Relaxed structures from a DFT study of gaseous WOCl4(thf); name: tetrachlorooxo(tetrahydrofuran)tungsten

They can include metastable forms and fragments. An ion may have rearranged or come apart. Learned potentials proposed many of the starting structures.

The neutral form of WOCl4(thf) (4 C, 4 Cl, 8 H, 2 O and 1 W atoms, singlet), relaxed in ωB97X-D3(BJ):
19
pbc="F F F"
W -0.381 1.228 -2.259
O -0.63 2.012 -3.705
Cl -0.499 -0.941 -3.031
Cl -2.583 1.073 -1.6
Cl -0.16 3.082 -0.906
Cl 1.917 1.085 -2.36
C -0.143 -1.517 1.472
C 0.721 -0.353 1.961
C 1.109 0.322 0.655
O -0.036 0.12 -0.219
C -0.938 -0.867 0.351
H -0.797 -1.937 2.249
H 0.49 -2.328 1.077
H 0.128 0.331 2.589
H 1.603 -0.671 2.537
H 1.286 1.402 0.733
H 1.981 -0.155 0.184
H -1.24 -1.551 -0.453
H -1.826 -0.336 0.725

The cation of WOCl4(thf) (4 C, 4 Cl, 8 H, 2 O and 1 W atoms, charge +1, doublet), relaxed in ωB97X-D3(BJ):
19
pbc="F F F"
W 1.735 -1.129 1.195
O 2.831 -0.167 0.393
Cl 1.349 -2.865 -0.157
Cl 3.094 -2.19 2.58
Cl 1.066 0.405 2.882
Cl -0.258 -1.781 2.686
C -0.893 1.605 -1.043
C -1.563 0.267 -1.366
C -1.163 -0.593 -0.185
O 0.216 -0.146 0.111
C 0.461 1.193 -0.496
H -1.468 2.154 -0.282
H -0.784 2.255 -1.923
H -1.171 -0.159 -2.303
H -2.655 0.343 -1.453
H -1.114 -1.671 -0.379
H -1.764 -0.396 0.714
H 1.223 1.037 -1.271
H 0.855 1.84 0.298

The anion of WOCl4(thf) (4 C, 4 Cl, 8 H, 2 O and 1 W atoms, charge -1, doublet), relaxed in ωB97X-D3(BJ):
19
pbc="F F F"
W -0.386 1.251 -2.308
O -0.633 2.038 -3.763
Cl -0.512 -1.015 -3.04
Cl -2.646 1.073 -1.577
Cl -0.14 3.13 -0.862
Cl 1.988 1.063 -2.364
C -0.142 -1.521 1.478
C 0.722 -0.356 1.969
C 1.097 0.327 0.659
O -0.035 0.114 -0.206
C -0.931 -0.867 0.349
H -0.799 -1.943 2.254
H 0.495 -2.331 1.085
H 0.125 0.323 2.602
H 1.607 -0.672 2.542
H 1.263 1.41 0.734
H 1.98 -0.134 0.189
H -1.226 -1.546 -0.461
H -1.827 -0.344 0.718

The neutral form of WOCl3(thf) (4 C, 3 Cl, 8 H, 2 O and 1 W atoms, doublet), relaxed in ωB97X-D3(BJ):
18
pbc="F F F"
W -0.957 -1.988 1.17
O -0.284 -3.123 0.143
Cl -2.718 -0.775 0.284
Cl -2.398 -3.261 2.42
Cl 0.31 -1.47 3.024
C 0.975 0.981 -1.48
C 0.309 1.864 -0.419
C 0.279 0.96 0.806
O 0.224 -0.395 0.262
C 0.36 -0.376 -1.19
H 2.066 0.949 -1.335
H 0.772 1.312 -2.508
H 0.855 2.797 -0.224
H -0.717 2.119 -0.726
H 1.19 1.02 1.418
H -0.6 1.112 1.446
H 0.978 -1.242 -1.462
H -0.644 -0.483 -1.628

The cation of WOCl3(thf) (4 C, 3 Cl, 8 H, 2 O and 1 W atoms, charge +1, singlet), relaxed in ωB97X-D3(BJ):
18
pbc="F F F"
W 2.462 0.076 -0.381
O 2.27 1.263 -1.525
Cl 2.276 -1.989 -1.218
Cl 4.668 -0.01 -0.221
Cl 2.205 0.888 1.696
C -1.914 0.507 -0.281
C -1.684 -0.5 0.85
C -0.358 -1.143 0.479
O 0.36 -0.087 -0.27
C -0.529 1.077 -0.506
H -2.276 0.006 -1.192
H -2.632 1.294 -0.014
H -1.605 0.015 1.819
H -2.483 -1.251 0.926
H 0.265 -1.426 1.34
H -0.455 -1.992 -0.211
H -0.254 1.846 0.232
H -0.316 1.429 -1.523

The anion of WOCl3(thf) (4 C, 3 Cl, 8 H, 2 O and 1 W atoms, charge -1, singlet), relaxed in ωB97X-D3(BJ):
18
pbc="F F F"
W 0.305 1.082 1.916
O -1.051 1.717 1.125
Cl 0.406 2.417 3.902
Cl -0.039 -0.836 3.304
Cl 2.441 1.969 1.304
C -1.232 -0.762 -0.997
C -0.302 0.247 -1.713
C 1.043 0.072 -1.002
O 0.695 -0.422 0.307
C -0.329 -1.405 0.061
H -1.65 -1.52 -1.678
H -2.063 -0.233 -0.509
H -0.21 0.055 -2.794
H -0.671 1.271 -1.569
H 1.669 -0.696 -1.493
H 1.627 0.987 -0.86
H 0.167 -2.316 -0.323
H -0.806 -1.626 1.021
